cubic TaFeRhZn in F-43m, (110) slab, slab thickness = 8.5 Å by vdW-DF → electron work function 4.45 eV
rhombohedral SrNiCu2 in R3m, (11-20) slab, slab thickness = 10.3 Å by rVV10 → electron work function 3.55 eV
orthorhombic LaNi3Zn2 in Cmcm, (110) slab, slab thickness = 18.4 Å by GGA-PBEsol → electron work function 3.59 eV
monoclinic Y4CuIn in P2_1/m, (010) slab, slab thickness = 7.0 Å by GGA-PBEsol → electron work function 2.75 eV